DFT results

Task: estimate the LAK on r2SCAN geometries result for a Ga atom (bonded to 4 O; 2.38 Å from the defect) at interstitial H (charge -1; as a hydroxyl; nearest metals Zn at 2.2 Å, Ga at 2.4 Å, Ga at 2.6 Å, In at 2.7 Å and Ga at 3.1 Å) in amorphous InGaZnO4 (remark: such values missed their lab check; a learned potential made the glass; the structure isn't a minimum in HSE06; metals trap two of the electrons, and in HSE06 such forms are almost never as stable as charge +1; includes a lasting rearrangement of the glass; the sign means little, as η is near 1).
Answer: quadrupole coupling C_Q of ⁷¹Ga -10.4 MHz